Computed values

Mn2Fe3Co4Ni3 (Cm), neutral Co vacancy (next to 5 Co, 4 Mn and 3 Ni), 36-atom cell / DFT (PBEsol) (remark: doubtful: the cells may be in different spin or electronic states, so their differences needn't come from the stated change) / density of states within about 0.4 eV of the Fermi level 1.366 states/eV per atom / spin polarisation near the Fermi level -8.08 % / net spin moment of the cell 38.51 μB / largest spin moment on one atom 2.353 μB
Ni3Ti-type TiPt$_3$, Na on the Pt site (Na$_{\mathrm{Pt}}$) (site 1 of 2), Na doping level: 8.33% / HSE06 hybrid DFT (remark: doubtful: the average over energy may be far from the value at the Fermi level itself, and can even change the other way) / density of states within about 0.4 eV of the Fermi level 0.294 states/eV per atom
FeIrRhPd (P4mm) / mBEEF / density of states within about 0.4 eV of the Fermi level 0.937 states/eV per atom / largest spin moment on one atom 3.194 μB
Ni4 Pd1 Ti1 (F$\bar{4}$3m, No. 216), In on the Pd site (In$_{\mathrm{Pd}}$), substitution level 1/4 / HSE06 hybrid DFT / density of states within about 0.4 eV of the Fermi level 0.485 states/eV per atom
Fe5 Ga2 Mn5 (C2/m, No. 12) / TASK / density of states within about 0.4 eV of the Fermi level 0.578 states/eV per atom / spin polarisation near the Fermi level -40.38 % / largest spin moment on one atom 3.348 μB
Al3 Ga2 O8 (C2/m, No. 12), N on the O site (N$_{\mathrm{O}}$) (site 1 of 3), substitution level 1/16 / DFT (PBEsol) / density of states within about 0.4 eV of the Fermi level 0.478 states/eV per atom
Sr2Pd4P3Sb (P-4m2), neutral H interstitial, 30-atom cell / r²SCAN+SOC / density of states within about 0.4 eV of the Fermi level 0.429 states/eV per atom
In1 Ni5 P1 (P4/mmm, No. 123), Ag on the Ni site (Ag$_{\mathrm{Ni}}$) (12-fold site), substitution level 1/20 / vdW-DF-cx / density of states within about 0.4 eV of the Fermi level 0.420 states/eV per atom
L12 AuCu$_3$ (Pm$\bar{3}$m, No. 221) / AM05 / density of states within about 0.4 eV of the Fermi level 0.283 states/eV per atom
Mo2V2STe7 (P3m1) / BEEF-vdW / density of states within about 0.4 eV of the Fermi level 0.425 states/eV per atom / spin polarisation near the Fermi level 9.10 % / largest spin moment on one atom 1.126 μB
Ru1 Ti2 Zn1 (P4/mmm, No. 123), Ga on the Zn site (Ga$_{\mathrm{Zn}}$), substitution level 1/8 / DFT (PBEsol) / density of states within about 0.4 eV of the Fermi level 0.563 states/eV per atom
TaW2SnS8 (Imm2), neutral F interstitial, 24-atom cell / HISS (remark: doubtful: the cells may differ in a second way, such as a distortion that only some of them made, so their differences needn't come from the stated change) / density of states within about 0.4 eV of the Fermi level 0.047 states/eV per atom
CaNb6Sn6 (P6/mmm) / r2SCAN meta-GGA / density of states within about 0.4 eV of the Fermi level 0.479 states/eV per atom
C3 N4 Nb6 Ta1 (Cm, No. 8), Cl on the N site (Cl$_{\mathrm{N}}$) (site 4 of 4), substitution level 1/12 / r2SCAN meta-GGA / density of states within about 0.4 eV of the Fermi level 0.418 states/eV per atom
C6 Hf3 N2 V4 Zr1 (Pm, No. 6) / HSE06 hybrid DFT / density of states within about 0.4 eV of the Fermi level 0.227 states/eV per atom / energy of mixing from Hf2V2C3N and Zr2V2C3N in the R-3m structure -0.032 meV/atom
Mo1 Nb2 S8 Ta1 (Cm, No. 8), neutral Ta self-interstitial (Ta$_{\mathrm{i}}$), calculated in a cell of 24 atoms / rVV10 (remark: doubtful: the cells may differ in a second way, such as a distortion that only some of them made, so their differences needn't come from the stated change) / density of states within about 0.4 eV of the Fermi level 0.449 states/eV per atom
NbCrN (P4/nmm), Sn substituting for Cr, 1 in 8 / rev-vdW-DF2 / density of states within about 0.4 eV of the Fermi level 0.467 states/eV per atom
C2 N2 Nb1 Ta3 (P3m1, No. 156), neutral N vacancy defect (v$_{\mathrm{N}}$) (next to 4 Ta), calculated in a cell of 32 atoms / r²SCAN+rVV10 / density of states within about 0.4 eV of the Fermi level 0.447 states/eV per atom
Ag5 Pt3 (R$\bar{3}$m, No. 166), neutral interstitial H (H$_{\mathrm{i}}$), calculated in a cell of 32 atoms / r2SCAN meta-GGA / density of states within about 0.4 eV of the Fermi level 0.357 states/eV per atom
WPt5 (Cmmm) / DFT (PBEsol) / density of states within about 0.4 eV of the Fermi level 0.886 states/eV per atom
Zr5Sb3 (P63/mcm), neutral Zr vacancy (5-fold site), 32-atom cell / r²SCAN-L / density of states within about 0.4 eV of the Fermi level 0.735 states/eV per atom
Ru2PtAl3 (Cmmm), neutral Al vacancy (14-fold site), 24-atom cell / vdW-DF2 / density of states within about 0.4 eV of the Fermi level 0.619 states/eV per atom
Al2 C2 Cr1 Ta3 (P3m1, No. 156), neutral Cr vacancy defect (v$_{\mathrm{Cr}}$), calculated in a cell of 32 atoms / DFT (PBEsol) / density of states within about 0.4 eV of the Fermi level 0.385 states/eV per atom
Ru4 Ti5 Zn1 (P4/mmm, No. 123) / DFT (PBEsol) / density of states within about 0.4 eV of the Fermi level 0.368 states/eV per atom